DFT results

Formula	Functional	Shortest interatomic distance across the interface [Å]	Interface dipole potential step ΔV [eV]
YZn(100)/CaGeN2(100) interface, lattice match 2	r2SCAN+rVV10	2.06	-0.0378
Fm-3m Al(100) on I41/amd ThCl4(101)	r2SCAN+rVV10	3.02	-0.233